Calculated properties

Q: What does r2SCAN meta-GGA give for NaBS2 [R-3c, rhombohedral]?
A: The magnetic moment is 0.00 μB per atom.

Q: What does r2SCAN meta-GGA give for Na2PtBr6 [P-31m]?
A: The magnetic moment is 0.00 μB per atom.